Crystal & System & Functional & Remark & Result \\
\hline
clean monoclinic HfO$_{2}$($\bar{1}$11) surface & F atom (bonded to 3 Hf of the surface) of reacted ClF3 (split into ClF (on O) and 2 × F (on Hf)), adsorption density 0.76 nm⁻² & r2SCAN ΔSCF on r2SCAN+rVV10 geometries & not checked against measurements; other products may be lower & core-level F 1s binding-energy shift (relative to F bonded to Cl in gaseous ClF3, a mean over 3 such atoms) -2.40 eV; initial-state part of the F 1s shift (relative to F bonded to Cl in gaseous ClF3, a mean over 3 such atoms) -1.11 eV; final-state (screening) part of the F 1s shift (relative to F bonded to Cl in gaseous ClF3, a mean over 3 such atoms) -1.29 eV \\
CH$_{3}$CH$_{2}$I* → C$_{2}$H$_{5}$* + I* on Rh(111) precovered with 5.0 I/nm² & periodic surface cell of 1.01 square nanometres & harmonic transition-state theory on rev-vdW-DF2 & this method missed its lab check on clean surfaces' barriers; any barrier to entering the layer is left out & log10 of the reaction probability per collision from the gas (300 °C, if the layer doesn't block it) -4.6 \\
amorphous gallium zinc oxide with an atomic Ga:Zn ratio of 5:1 & Ga atom (neighbours O at 1.89, 1.91 and 1.91 Å; nearest metal Zn at 2.97 Å; 2.06 Å from the defect) with the most spin in its sphere at an O vacancy holding one H (charge 0; as H on metal; the missing O was bonded to 3 Ga; nearest metals Ga at 2.0 Å, Ga at 2.0 Å, Ga at 2.1 Å, Ga at 3.2 Å and Ga at 3.4 Å) & LAK on r2SCAN geometries & not checked against measurements; a learned potential made the glass; it may ionize in a larger cell; the isotropic part lacks core polarization; this form is never the stable one in HSE06 & isotropic ⁶⁹Ga hyperfine coupling 4427 MHz; principal ⁶⁹Ga hyperfine value (smallest in size) 4358 MHz; principal ⁶⁹Ga hyperfine value (middle in size) 4359 MHz; principal ⁶⁹Ga hyperfine value (largest in size) 4563 MHz \\
Si–N bond cleavage in Si(CH$_{3}$)(NH$_{2}$)$_{2}$-NHSiH$_{3}$ (SiCN cluster model) by HF with HCl in aqueous solution & 3 additional explicit water molecules, 1 M preassociated etchant, associative pathway & r2SCAN-D4/SMD//B3LYP-D4 & this method missed its lab check; in ωB97M-V/SMD it lies below a neighboring minimum, so is no barrier from that side & Gibbs energy of the second transition state relative to the separated reactants (2 H transfers, 25 °C) -60.5 kJ/mol; Gibbs energy of the third transition state relative to the separated reactants (H transfer, 25 °C) -57.6 kJ/mol \\
HfO$_{2}$:(La,V) in the polar Pca2₁ phase, on 6.25% and 6.25% of cation sites respectively & mechanically free, single Hf$_{28}$La$_{2}$V$_{2}$O$_{64}$ SQS, monodomain, long axis as 1, polarization as 3, sign of P taken from the fluorite reference & PBEsol & not checked against measurements; functionals disagree widely & piezoelectric constant d33,f of a clamped film (along c) -3.80 pm/V \\
tetragonal P42/nmc Hf$_{0.5}$Zr$_{0.5}$O$_{2}$ with Ca and Ta substituting 6.25% and 12.5% of the cations, respectively & unstressed, disorder represented by a single Hf$_{13}$Zr$_{13}$Ta$_{4}$Ca$_{2}$O$_{64}$ quasirandom cell & PBEsol & the same calculation in r2SCAN+rVV10 missed its lab check; the tetragonal cell is distorted, and is tetragonal only on average & energy relative to the polar Pca21 phase 30.7 meV per formula unit \\
bare α-Al2O3(0001) & B atom (bonded to 3 C, and to O of the surface) of intact adsorbed BMe3, coverage 0.73 per nm² & r2SCAN on r2SCAN+rVV10 geometries & - & Bader charge of B (ground state) 1.99 e; Bader charge of B (with the core hole, counting its charge) 0.35 e; adsorbate's gain of Bader electrons with the core hole (which overstates the charge transfer) 0.42 \\
HCOO adsorbed on CO-precovered Mo(110) with 10.7 CO per nm² & periodic surface cell of 1.12 square nanometres & rev-vdW-DF2 & - & net Bader charge on the adsorbate -0.61 e; work function change on adsorption -0.30 eV; highest harmonic wavenumber of the adsorbate 3045 cm-1 \\